Computed values

When ordered Rb$_{2}$PdAs$_{1.5}$P$_{0.5}$ (space group Pm, No. 6) is calculated with PBEsol, the transverse elastic wave velocity in the polycrystal is 1.580 km/s and the elastic-constant Debye temperature T$_{D}$ is 169.7 K.

We ran r2SCAN on Ag$_{4}$EuMg$_{2}$Sr$_{5}$ (space group I4/mmm, No. 139) and found that its transverse elastic wave velocity in the polycrystal is 1.650 km/s and its elastic-constant Debye temperature T$_{D}$ is 173.7 K.